We ran HSE06 on tetragonal Zr₂TiCu in P4/mmm and found that its computed E_gap is 0.0 eV.

We ran LDA on the (11-20) surface of Sn4SbP2 in R-3m (10.2 Å film) and found that its computed E_gap is 0.0 eV.

We ran HISS on the (110) surface plane of monoclinic W₅Ag₂ in C2/m (d_slab = 8.7 Å) and found that its computed E_gap is 0.0 eV.

When a (100) film of ZrAu2Al2 (about 8 Å thick, with In for the outermost Al) is calculated with r2SCAN, the computed E_gap is 0.0 eV.

When the (110) surface plane of orthorhombic Co₄PtNi in Pmm2 (d_slab = 6.2 Å) is calculated with HSE06, the computed E_gap is 0.0 eV.

We ran HSE06 on monoclinic Rb₂NaLiCu₂As₂ in Pm and found that its computed E_gap is 1.4 eV.

When cubic CsLiSeO₄ in F4̄3m is calculated with HSE06, the computed E_gap is 6.2 eV.

When the (100) surface plane of orthorhombic Pd₂Al in Pnma (d_slab = 5.4 Å) is calculated with HSE06, the computed E_gap is 0.0 eV.

When the (101̄0) surface plane of hexagonal Mn₅Rh in P6̄2m (d_slab = 11.3 Å) is calculated with OFR2, the computed E_gap is 0.0 eV.

We ran r2SCAN on a two-dimensional crystal of monoclinic Ta₃WSe₈ in Cm (layer count 1) and found that its computed E_gap is 0.0 eV.

We ran PBEsol+U on the (001) surface plane of monoclinic CuBiO₃ in P2₁/c (d_slab = 4.2 Å) and found that its computed E_gap is 0.4 eV.

We ran rev-vdW-DF2 on a two-dimensional crystal of hexagonal ZrTe₂ in P6₃mc (layer count 1) and found that its computed E_gap is 0.0 eV.